DFT results

[hybrid DFT (HSE06)] CaHOAt in C2/m, (010) surface, 6.2 Å film: theoretical smallest valence-to-conduction band gap at the same k-point = 4.168 eV
[DFT (LDA)] HfSTe in Pm, no. 6, 2D sheet, 1-layer (remark: doubtful: the cells may differ in a second way, such as a distortion that only some of them made, so their differences needn't come from the stated change): theoretical E_gap = 0.00 eV